Calculations on interstitial Al in alpha-Al2O3 (R-3c) (charge +2, spin 1/2, about C3 symmetry) with r2SCAN on HSE06 geometries (remark: this charge is never the stable one) yield an integrated spin density summed over all Al sites of 0.57 electrons and an integrated spin density summed over all O sites of 0.43 electrons.